Bi6 Ga5 In1 in P3m1, (0001)-plane biaxial strain: -2% by r2SCAN meta-GGA => strain normal to the (0001) plane 1.397 %
Fr1 I2 K1 in R-3m, (0001)-plane biaxial strain: -1.5% by r2SCAN meta-GGA => strain normal to the (0001) plane 1.690 %
Al1 Co2 Ge2 in P-3m1, (0001)-plane biaxial strain: -2% by r2SCAN meta-GGA => strain normal to the (0001) plane 1.224 %
Ti5In in P-62m, +0.5% biaxial strain in the (0001) plane by r2SCAN meta-GGA => strain normal to the (0001) plane -0.309 %
B1 Ga1 P2 in P3m1, (0001)-plane biaxial strain: -1.5% by HSE06 hybrid DFT => strain normal to the (0001) plane 0.399 %
PbSi3Ge4 in R3m, -2.25% biaxial strain in the (0001) plane by r2SCAN meta-GGA => strain normal to the (0001) plane 1.265 %
rhombohedral LaAlO3 in R-3c, -4.5% biaxial strain in the (0001) plane by r2SCAN meta-GGA => strain normal to the (0001) plane 2.217 %
3R-MoTe2, (0001)-plane biaxial strain: +3% by r2SCAN+rVV10 => strain normal to the (0001) plane -2.221 %
Al1 As3 B1 Ga1 in P3m1, (0001)-plane biaxial strain: -1.5% by r2SCAN meta-GGA => strain normal to the (0001) plane 0.607 %
Ge4 Se4 Sn1 Te1 in R3m, (0001)-plane biaxial strain: +1.5% by r2SCAN meta-GGA => strain normal to the (0001) plane -2.283 %
CaZn2P2 in P-3m1, +1.5% biaxial strain in the (0001) plane by DFT (PBEsol) => strain normal to the (0001) plane -0.847 %
In3Ga2As5 in R3m, +1.5% biaxial strain in the (0001) plane by r2SCAN meta-GGA => strain normal to the (0001) plane -0.775 %
Ba2 La1 O6 Ta1 in R-3, (0001)-plane biaxial strain: -1% by r2SCAN meta-GGA => strain normal to the (0001) plane 1.129 %
wurtzite CdS, (0001)-plane biaxial strain: +4.5% by r2SCAN meta-GGA => strain normal to the (0001) plane -4.528 %
Ge3 Si2 in R-3m, (0001)-plane biaxial strain: +4.5% by r2SCAN meta-GGA => strain normal to the (0001) plane -1.432 %
Cu2 Ni3 Y1 in P6/mmm, (0001)-plane biaxial strain: +0.75% by r2SCAN meta-GGA => strain normal to the (0001) plane -0.517 %